First-principles data

B-doped SiGe (F-43m, 7.3×10²⁰ cm⁻³, 3.12% of Ge sites substituted) (atomically ordered alloy, neutral dopants on a regular lattice, r2SCAN cell of the dopant-free crystal, SOC off) was studied in LAK on r2SCAN geometries (remark: the same calculation in HSE06 missed its lab check), where its m*_opt (holes) equals 0.338 m_0 and its plasma energy E_p without background dielectric screening equals 1.73 eV.